Calculated properties

Task: estimate the r²SCAN+rVV10 result for In2Al2PAs3 (Cmmm).
Answer: reflectance at 589 nm 43.87 %, refractive index at 589 nm 4.618, refractive index at 193 nm 1.318 and extinction coefficient at 193 nm 2.291

Q: What does Stillinger-Weber (force field) give for trigonal Cd3SSe2 (P3m1) (+2.4% axial strain in the [0001] direction)?
A: The volume is 27.1 Å³/atom.

Task: estimate the rVV10 result for AgCN (R3m).
Answer: electron effective mass 0.62 m_e

Task: estimate the r2SCAN result for orthorhombic GaSc2N3 (Imm2).
Answer: computed band gap 3.12 eV

Q: What does HISS give for orthorhombic Mn4Pt2CuAg (C222)?
A: The computed band gap is 0.00 eV.

Q: What does SevenNet-l3i5 (machine-learned potential) give for tetragonal V2MoGe2 (P4/mbm) (ε_biax = -1% in the (110) plane) (remark: doubtful: it relaxed to a cell whose proportions differ from the given one's by over 8%)?
A: The energy relative to the unstrained cell is 2.367 meV/atom and the mean in-plane stress, positive in tension is -2.560 GPa.

Task: estimate the PBEsol result for La6SnPb2 (Amm2) (on the lattice of La6GePb2).
Answer: density of states within about 0.2 eV of the Fermi level 0.987 states/eV per atom

Q: What does v2-sregTM give for orthorhombic CuPtNi2Al2 (Amm2)?
A: The density of states within about 0.2 eV of the Fermi level is 0.430 states/eV per atom.

Task: estimate the r2SCAN result for Li2AgF3 (P-3m1) (at 1.5 GPa).
Answer: median energy of the optical transitions 9.968 eV

Q: What does r2SCAN give for enstatite (magnesium metasilicate) ([010]–[001] shear strain: +1.5%)?
A: The energy relative to the unstrained cell is 0.597 meV/atom and the shear stress is 1.228 GPa.

Q: What does PET-OMat-S (machine-learned potential) give for Ti2Fe2RhPdAl2 (P-4m2)?
A: The bulk modulus is 181 GPa.

Q: What does HSE06 give for hexagonal MnNiGe (P63/mmc) (all spins aligned parallel)?
A: The largest spin moment on one atom is 3.851 μB.